First-principles data

Q: What does rSCAN give for the (0001) surface of alpha-quartz GeO$_2$ (9.5 Å film) (remark: doubtful: it includes the strain energy of another functional's geometry)?
A: The specific surface energy is 0.86 J/m^2.

Q: What does MS2 give for the (1 0 0) surface of TiZrO$_4$ (I$\bar{4}$m2) (5.9 Å film) (remark: doubtful: it includes the strain energy of another functional's geometry)?
A: The specific surface energy is 0.89 J/m^2.

Task: estimate the DFT (LDA) result for the (110) surface of Ta2N (I41/amd) (7.7 Å film) (remark: doubtful: it includes the strain energy of another functional's geometry).
Answer: specific surface energy 3.64 J/m^2

Task: estimate the DFT (PBE) result for a neutral Ge-on-Si antisite (site 2 of 6) in Si6CGe5 (P3m1) (36-atom cell).
Answer: average outward relaxation of the first-neighbor shell around the defect 0.043 angstrom and maximum host-atom displacement 0.049 angstrom

Q: What does hybrid DFT (HSE06) give for the (11$\bar{2}$0) surface of Ge$_5$Si (P3m1) (4.0 Å film, hydrogen-capped)?
A: The E$_{vac}$ − E$_{VBM}$ is 5.43 eV.

Q: What does DFT (PBE) give for Ga substituting for Si (next to 4 Ni) in CoNi3Si8 (Pmmm) (1 in 16) (remark: doubtful: it includes the strain energy of another functional's geometry)?
A: The substitutional energy is -0.08 eV.

Q: What does DFT (PBEsol) give for the (0 0 1) surface of TiHfSi$_4$ (P2/c) (6.3 Å film)?
A: The computed E$_g$ is 0.00 eV.

Task: estimate the PET-OMat-S (machine-learned potential) result for the (0 1 0) surface of CoFe$_2$ (Fmmm) (9.9 Å film).
Answer: specific surface energy 2.39 J/m^2

Task: estimate the DFT (PBE) result for a neutral antimony vacancy (site 2 of 2) in Ge$_2$Sb$_2$Te$_5$ (Cm) (36-atom cell).
Answer: average outward relaxation of the first-neighbor shell around the defect -0.072 angstrom and maximum host-atom displacement 0.710 angstrom

Task: estimate the DFT (PBEsol) result for the (11$\bar{2}$0) surface of Ag$_2$Th (P6/mmm) (4.8 Å film).
Answer: vacuum work function 4.03 eV

Q: What does PET-OMat-S (machine-learned potential) give for Y$_3$LaSe$_4$ (Pm$\bar{3}$m)?
A: The arithmetic mean of the Voigt and Reuss shear moduli is 18.56 GPa, the isotropic Young's modulus in the Voigt–Reuss–Hill (VRH) scheme is 51.31 GPa, the elastic modulus C$_{11}$ is 173.7 GPa, the elastic modulus C$_{12}$ is 21.84 GPa, the elastic modulus C$_{44}$ is 3.04 GPa and the Poisson's ratio from the Hill-averaged bulk and shear moduli is 0.382.

Task: estimate the r2SCAN+D4 result for a tellurium-for-sulfur substitution in GaIn$_3$Se$_3$S (P3m1) (1 in 4) (remark: doubtful: it includes the strain energy of another functional's geometry).
Answer: substitutional energy 0.74 eV